Calculated properties

Calculations on Al replacing In near the interface of an amorphous HfO2 layer on amorphous In3GaZn2O8 (3.3 Å into the amorphous In3GaZn2O8 from interface 1) with DFT-r2SCAN (remark: one site in one model; shallow levels aren't counted) yield a thermodynamically stable charge state for all Fermi levels in the gap of amorphous In3GaZn2O8 of 0.00 e.
Calculations on interstitial hydrogen near the interface between amorphous Al2O3 and the underlying amorphous In3GaZn2O8 (2.3 Å into the amorphous Al2O3 from interface 1, bonded to 1 O at charge +1, bonded to 1 Ga + 1 In at charge -1) with DFT-HSE06 (remark: one site in one model; shallow levels aren't counted) yield a thermodynamically stable charge state for all Fermi levels in the gap of amorphous In3GaZn2O8 of 1 e.